Simulation summary

## YGa3InN5 in Imm2
MACE-MPA-0 (machine-learned potential) results
lowest optical phonon at the zone centre (negative if imaginary): -275.5 cm⁻¹

## HfZr3O8 in C222
DFT-PBEsol results
lowest optical phonon at the zone centre (negative if imaginary): 114.3 cm⁻¹
mean electronic relative permittivity: 4.404
long-wavelength refractive index (mean over directions): 2.099

## ordered MoS1.5Se0.5 in P3m1, +3% uniaxial strain along [1-100], other dimensions held
GFN1-xTB (tight binding) results
remark: doubtful: it relaxed to a cell whose proportions differ from the given one's by over 8%
lowest optical phonon at the zone centre (negative if imaginary): 17.69 cm⁻¹

## Cd2AsBr in P3m1
PET-OMAD-S+D3(BJ) (machine-learned potential) results
lowest optical phonon at the zone centre (negative if imaginary): 28.34 cm⁻¹

## AlSbP2F2 in P2/m
PET-MAD-S 1.6 (machine-learned potential) results
lowest optical phonon at the zone centre (negative if imaginary): -104.8 cm⁻¹

## ordered Cd0.5Hg0.5Te in P3m1
Stillinger-Weber (force field) results
lowest optical phonon at the zone centre (negative if imaginary): 45.36 cm⁻¹

## ordered HgS0.5Se0.5 in P3m1, -1.5% biaxial strain in the (0001) plane
PET-OMat-S (machine-learned potential) results
lowest optical phonon at the zone centre (negative if imaginary): 23.91 cm⁻¹

## ordered Ge0.5Si0.5O2 in Cmmm, +1.2% uniaxial strain along [001]
rigid-ion Morse (force field) results
lowest optical phonon at the zone centre (negative if imaginary): 150.4 cm⁻¹

## WC-type NbN
DFT-PBE results
lowest optical phonon at the zone centre (negative if imaginary): 505.1 cm⁻¹

## wurtzite HgS, on the lattice of CdS
CHGNet 0.3.0+D3(BJ) (machine-learned potential) results
lowest optical phonon at the zone centre (negative if imaginary): 24.01 cm⁻¹

## NaYAsBr in R3m
PET-OMAD-S (machine-learned potential) results
lowest optical phonon at the zone centre (negative if imaginary): 73.80 cm⁻¹

## NbF5 in I4/m, on the lattice of BiF5
PBE+D3(BJ) results
lowest optical phonon at the zone centre (negative if imaginary): -257.0 cm⁻¹
mean electronic relative permittivity: 2.320
long-wavelength refractive index (mean over directions): 1.523
birefringence (extraordinary less ordinary index): 0.035

## ordered W0.4Mo0.6N in P-6m2
PET-MAD-S 1.6 (machine-learned potential) results
lowest optical phonon at the zone centre (negative if imaginary): 44.76 cm⁻¹

## Mg3Zn5Te8 in Pm
MACE-MPA-0 (machine-learned potential) results
lowest optical phonon at the zone centre (negative if imaginary): 39.42 cm⁻¹

## Ba2HfPbO6 in P4/mmm
MACE-MPA-0 (machine-learned potential) results
lowest optical phonon at the zone centre (negative if imaginary): 68.49 cm⁻¹

## BaNaSi4 in P2/m
PET-OMAD-S (machine-learned potential) results
lowest optical phonon at the zone centre (negative if imaginary): 92.18 cm⁻¹

## hexagonal WC
DFT-PBEsol results
lowest optical phonon at the zone centre (negative if imaginary): 590.3 cm⁻¹

## InGa2AlS6 in R3
MACE-MPA-0 (machine-learned potential) results
lowest optical phonon at the zone centre (negative if imaginary): 62.59 cm⁻¹

## ordered Sc0.75In0.25N in C2/m
DFT-PBE results
lowest optical phonon at the zone centre (negative if imaginary): 128.8 cm⁻¹
mean electronic relative permittivity: 9.675
long-wavelength refractive index (mean over directions): 3.111

## rock-salt PbS, +3.6% shear strain between [001] and [110]
optB86b-vdW results
lowest optical phonon at the zone centre (negative if imaginary): 72.08 cm⁻¹

## chalcopyrite CdGeAs2 in I-42d, -0.75% biaxial strain in the (001) plane
MACE-MPA-0 (machine-learned potential) results
lowest optical phonon at the zone centre (negative if imaginary): 38.22 cm⁻¹

## Mg2CdZnO4 in P3m1, +2% biaxial strain in the (11-20) plane
PET-OMat-S (machine-learned potential) results
lowest optical phonon at the zone centre (negative if imaginary): 59.11 cm⁻¹

## ordered Sn0.5Ge0.5 in P63mc, +0.8% uniaxial strain along [11-20]
PET-OMat-S (machine-learned potential) results
lowest optical phonon at the zone centre (negative if imaginary): 31.05 cm⁻¹

## Sc3InAl2N6 in P3m1, at 2 GPa
PET-OMAD-S (machine-learned potential) results
lowest optical phonon at the zone centre (negative if imaginary): 91.75 cm⁻¹

## Li2SnPbI6 in P4/mmm
PET-MAD-S 1.6 (machine-learned potential) results
lowest optical phonon at the zone centre (negative if imaginary): -163.5 cm⁻¹

## NbMoCo6 in P-6m2
PET-OMat-S (machine-learned potential) results
lowest optical phonon at the zone centre (negative if imaginary): 123.9 cm⁻¹

## B2 PdIn, +2% biaxial strain in the (001) plane
DFT-PBE results
lowest optical phonon at the zone centre (negative if imaginary): 122.2 cm⁻¹

## RuCoNi2Si8 in P4mm
PET-OMat-S (machine-learned potential) results
lowest optical phonon at the zone centre (negative if imaginary): 93.81 cm⁻¹

## CuGaSSe in Cc
DFT-PBE results
lowest optical phonon at the zone centre (negative if imaginary): 70.37 cm⁻¹

## GeSi2O6 in C2
PET-OMat-S (machine-learned potential) results
lowest optical phonon at the zone centre (negative if imaginary): 120.4 cm⁻¹

## half-Heusler ZrPdSn, -0.75% biaxial strain in the (111) plane
MACE-MPA-0 (machine-learned potential) results
lowest optical phonon at the zone centre (negative if imaginary): 167.8 cm⁻¹

## Cd5SSe4 in I-4m2
PET-OMAD-S (machine-learned potential) results
lowest optical phonon at the zone centre (negative if imaginary): 33.47 cm⁻¹